Compound & Space group & System & Functional & Remark & Result \\
\hline
clean GaP(110) surface & - & reaction Mg(C5H5)2(g) → MgC5H5* + C5H5* (dissociative adsorption; MgC5H5 goes to the Ga atom and C5H5 to the P atom) at two top atoms that face each other across a trough (bare Ga and bare P), in-plane supercell area 1.25 nm² & HSE06-D3(BJ)//r2SCAN+rVV10 & not checked against measurements & adsorption energy before reaction (negative if bound) -1.34 eV; reaction energy (from the separated reactants to the product) -0.70 eV \\
gaseous SeMe(NEt2) & - & name: (diethylamido)(methyl)selenium & binary-encounter-Bethe (BEB) theory on G0W0 levels//ωB97X-D3(BJ) & not checked against measurements & electron-impact ionization rate coefficient (Maxwellian electrons, kT = 2 eV) 9e-16 m³/s; electron-impact ionization rate coefficient (Maxwellian electrons, kT = 3 eV) 6e-15 m³/s; electron-impact ionization rate coefficient (Maxwellian electrons, kT = 5 eV) 3.4e-14 m³/s; electron-impact ionization rate coefficient (Maxwellian electrons, kT = 10 eV) 1.7e-13 m³/s \\
near-interface As vacancy at Al$_{2}$O$_{3}$ on As-terminated In$_{0.5}$Ga$_{0.5}$As(001) & - & depth 9.7 Å into In$_{0.5}$Ga$_{0.5}$As from interface 1 (top As-terminated In$_{0.5}$Ga$_{0.5}$As(001)/Al$_{2}$O$_{3}$ interface), bonded to 2 Ga and 2 In & HSE06 hybrid DFT & one site in one model; this method missed its lab check & isotropic In-115 hyperfine coupling of the atom with the most spin (charge state +2) 464.8 MHz \\
bare, unpassivated (001) surface of the monoclinic polymorph of HfO$_{2}$ & - & C atom (in C4H13N2Si; bonded to 3 H and N; one of 4 alike) of reacted SiH(NMe2)3 (split into C4H13N2Si (on Hf and O) and C2H6N (on Hf)), adsorption density 0.95 nm⁻² & HSE06 ΔSCF on r2SCAN+rVV10 geometries & its lab check passed, but had no case like this; the surface is metastable, as it has a lower form; other products may be lower & core-level C 1s binding energy (from the vacuum level of the adsorbate-free surface, calibrated to one measured line) 291.32 eV \\
monoclinic ZrO$_{2}$ & - & defect pair of a N dopant on an O site and a C dopant on an O site, charge 0, spin 1/2, on the O site with 4 Zr at a mean 2.21 Å and the O site with 3 Zr at a mean 2.09 Å, about C1 symmetry, nucleus: Zr with 5 O at 2.03 to 2.46 Å, 1 C at 2.13 Å and 1 N at 2.15 Å, 2.15 Å from the atom with the most spin & DD-PBE0 on HSE06 geometries & this charge is never the stable one & quadrupole coupling eQVzz/h of ⁹¹Zr -56.9 MHz; net spin on the atom (in its Voronoi cell) 0.014 electrons \\
luzonite Ga$_{0.75}$Al$_{0.25}$As & P$\bar{4}$3m & Ru dopant on an Al site, atomically ordered alloy & r2SCAN with HSE06 band edges & unreliable, as a larger cell changes the relaxation energy greatly & relaxation energy (electron capture at charge +1) 0.18 eV; mean phonon energy (electron capture at charge +1) 21 meV \\
cubic In$_{2}$O$_{3}$ (space group Ia-3) in which Tl replaces 1.56% of the In atoms (4.8×10²⁰ cm⁻³) & - & ordered array of neutral impurities, 6 nearest-neighbor O, pure host's r2SCAN lattice, local symmetry 2, spin-orbit coupling neglected & r2SCAN meta-GGA & not checked against measurements; another form is close in energy, and other methods may prefer it & number of free carriers per dopant in the host's bands 0.00 \\
Mg3CdTe4 & P-43m & Ga on Cd's site, an ordered alloy & HSE06 hybrid DFT & this method missed its lab check & highest stable charge 1 e; lowest stable charge -1 e \\
H in-diffusion saddle point for the mixed Ni–Si termination of NiSi(010) & - & axes b < a < c, the most weakly bound atom of an adsorbed layer of 10.4 H atoms/nm² (6 per cell), with the others left on the surface, between its most stable site up to 2.15 Å deep and that 2.15 to 4.3 Å deep & rev-vdW-DF2 & - & largest displacement of a host atom (in the cell, from all its H atoms together) 0.30 Å; strain energy of the host lattice (in the cell, from all its H atoms together) 0.60 eV \\
amorphous Ga-Zn oxide (Ga:Zn = 1:2) & - & O atom (bonded to 3 Zn; to 4 Zn without the defect; 3.69 Å from the defect) at an O vacancy (charge 0; the missing O was bonded to 1 Ga and 2 Zn; nearest metals Zn at 1.6 Å, Zn at 1.6 Å, Ga at 1.6 Å, Zn at 3.3 Å and Zn at 3.4 Å) & r2SCAN meta-GGA & not checked against measurements; a learned potential made the glass; with the core hole its sign may differ & initial-state O 1s binding-energy shift (relative to its element's mean in the defect-free film) -0.94 eV; initial-state O 1s binding-energy shift (relative to the same atom without the defect) -0.51 eV \\
breaking of the Si-O bond of Si(NH$_{2}$)$_{3}$-OSiH$_{3}$ by a pair of HF in water (silicon oxynitride cluster model) & - & reactants plus 3 explicit H2O, preformed etchant complex conc. 1 M, associative mechanism & ωB97M-V/C-PCM//B3LYP-D4 & this method missed its lab check & Gibbs energy of the reactant complex relative to the separated reactants (25 °C) 1.5 kJ/mol; Gibbs energy of the first transition state relative to the separated reactants (Si-F forms and H transfer, 25 °C) 9.9 kJ/mol; Gibbs energy of the first intermediate relative to the separated reactants (adduct, 25 °C) -45.7 kJ/mol; Gibbs energy of the second transition state relative to the separated reactants (H transfer, 25 °C) -35.1 kJ/mol; Gibbs energy of the second intermediate relative to the separated reactants (adduct, 25 °C) -65.4 kJ/mol; Gibbs energy of the third transition state relative to the separated reactants (Si-F forms, 25 °C) -37.9 kJ/mol \\
beta-Ga2O3 & C2/m & Br on O's site, charge +2, spin 1/2, on the O site with 3 Ga at a mean 1.91 Å, about C1 symmetry, nucleus: Ga with 4 O at 1.80 to 1.93 Å, 1.93 Å from the atom with the most spin & PBEsol on HSE06 geometries & this charge is never the stable one; the isotropic part lacks core polarization & isotropic ⁶⁹Ga hyperfine coupling a -41.8 MHz; axial ⁶⁹Ga hyperfine coupling b (A∥ = a + 2b) -1.10 MHz \\
α-cristobalite SiO2(101) with 4.9 F per nm², then modified (O replaced by 2 F: 3.7 per nm²) & - & recoil ejection of OSiF3 from the surface, 13.1 eV of recoil energy imparted along the outward normal to the entire OSiF$_{3}$ moiety, attached via 1 O–Si bond with its O lying 2.54 Å beneath the topmost atom, 1.63 nm² simulation cell, 0 K, single run & r2SCAN molecular dynamics & - & magnetic moment within the OSiF3's atomic spheres (at 11.96 fs) 0.00 μB; magnetic moment within the OSiF3's atomic spheres (at 22.94 fs) 0.00 μB; magnetic moment within the OSiF3's atomic spheres (at 37.41 fs) 0.00 μB; magnetic moment within the OSiF3's atomic spheres (at 53.76 fs) 0.00 μB; magnetic moment within the OSiF3's atomic spheres (at 80.18 fs) 0.49 μB; magnetic moment within the OSiF3's atomic spheres (at 106.7 fs) 0.57 μB \\
fluorinated wurtzite-phase ZnO(10$\bar{1}$0) carrying 11.9 F/nm² & - & C atom (bonded to 3 H and C) of intact adsorbed acetic acid, adsorption density 0.75 nm⁻² & r2SCAN ΔSCF on r2SCAN+rVV10 geometries & its lab check passed, but had no case like this; the surface is metastable, as it has a lower form & core-level C 1s binding energy (from the vacuum level of the adsorbate-free surface, calibrated to one measured line) 291.50 eV \\
HBr on Si-terminated Mo$_{3}$Si(110) with 7.4 Br atoms per nm² preadsorbed & - & slab cell with a surface area of 1.35 nm² & rev-vdW-DF2 & this method missed its lab check on clean surfaces & adsorption energy (negative if bound) -0.25 eV \\
ordered Ga$_{0.25}$Al$_{0.75}$P & P$\bar{4}$3m & Cr dopant on an Al site, ordered alloy, chemical potentials referenced to the elemental phases & r2SCAN with HSE06 band edges & not checked against measurements & formation energy with Fermi level in mid gap 1.97 eV; most stable charge with Fermi level in mid gap 0.00 e \\
amorphous In-Ga-Zn oxide (In:Ga:Zn = 1:3:2) & - & O atom (bonded to 2 In, 1 Ga and 1 Zn; 3.69 Å from the defect) at an O vacancy (charge +2; the missing O was bonded to 1 In, 2 Ga and 1 Zn; nearest metals In at 2.1 Å, Zn at 2.3 Å, Ga at 2.4 Å, Ga at 2.4 Å and In at 2.8 Å) & r2SCAN meta-GGA & such values missed their lab check; a learned potential made the glass & quadrupole coupling C_Q of ¹⁷O 3.00 MHz; field-gradient asymmetry η 0.82 \\
aqueous H$_{2}$O$_{2}$ oxidation of Si–H in SiH$_{3}$-H with F⁻ present & - & cluster + 3 explicit waters, 1 mol dm⁻³ etchant as a preassociated complex, competing non-lowest path, multistep oxidation & DLPNO-CCSD(T)/CBS//B3LYP-D4 plus ωB97M-V/SMD solvation & this method missed its lab check & Gibbs energy barrier at 25 °C (largest rise from the reactants or any minimum reached first) 121.3 kJ/mol \\
AlN(0001), with NH2 on three in four of the top Al atoms and NH3 on the rest, then modified (NH2 replaced by F: 1.0 per nm²) & - & recoil ejection of F from the surface, fluorine at a depth of 0.80 Å from the slab's highest atom, attached through 1 F–Al bond, recoiling perpendicularly outward, 0 K, 1.00 nm² cell & r2SCAN molecular dynamics & not checked against measurements; it probably comes clear as an ion, and the cost of making it neutral is counted; from the kinematics of one elastic head-on hit from behind, so not a sputtering threshold & minimum He ion energy to give the threshold recoil 15.2 eV; minimum Ne ion energy to give the threshold recoil 8.74 eV; minimum Ar ion energy to give the threshold recoil 10.0 eV; minimum Kr ion energy to give the threshold recoil 14.5 eV; minimum Xe ion energy to give the threshold recoil 19.8 eV; minimum electron energy to give the threshold recoil 70.8 keV \\
gaseous In(OAc) & - & name: (acetato)indium & binary-encounter-Bethe (BEB) theory on Hartree-Fock orbitals with an ωB97M-V threshold & this method missed its lab check & peak total electron-impact ionization cross section 10.8 Å² \\
gas-phase TS for protolytic formation of Nb(CH$_{3}$O)$_{2}$F$_{3}$ from Nb(CH$_{3}$O)F$_{4}$ and CH$_{3}$OH with release of HF & - & via the spin-singlet route & ωB97X-D3(BJ) & - & Nb-F distance (breaking bond) 2.25 Å; Nb-F Mayer bond order (breaking bond) 0.38; H-O distance (breaking bond) 1.33 Å; H-O Mayer bond order (breaking bond) 0.32; Nb-O distance (forming bond) 2.03 Å; Nb-O Mayer bond order (forming bond) 0.68 \\
ordered Hf$_{0.5}$Zr$_{0.5}$O$_{2}$ & Pc & defect pair of a native O interstitial and a Si dopant on a Hf site, polar orthorhombic phase, Hf and Zr in alternate (001) planes, charge +1, spin 1/2, about C1 symmetry, nucleus: O with 1 Si at 1.88 Å, 1 Hf at 2.09 Å and 1 Zr at 2.19 Å, 2.43 Å from the atom with the most spin & r2SCAN on HSE06 geometries & this charge is never the stable one & quadrupole coupling eQVzz/h of ¹⁷O -3.29 MHz; net spin on the atom (in its Voronoi cell) 0.038 electrons \\
HfSiO4 & I41/amd & Co on Hf's site, charge 0, spin 5/2, about Cs symmetry, nucleus: Si with 4 O at 1.58 to 1.66 Å, 3.3 Å from the atom with the most spin & r2SCAN on HSE06 geometries & the isotropic part lacks core polarization & isotropic ²⁹Si hyperfine coupling a 5.54 MHz; axial ²⁹Si hyperfine coupling b (A∥ = a + 2b) -0.28 MHz \\
Ru(EtCp)2 adsorbed on bare cubic TaN(100), distorted & - & coverage 0.65 per nm², intact & r2SCAN+rVV10 & a lower magnetic state wasn't used; partly dissociated, with a bond stretched by over 18%; the thin slab distorts; the surface is metastable, as it has a lower form; a bond of the surface opens & deformation energy of the surface 2.36 eV; deformation energy of the adsorbate 6.00 eV; interaction energy of the deformed adsorbate and surface -9.68 eV; nonlocal dispersion term of the adsorption energy -1.08 eV \\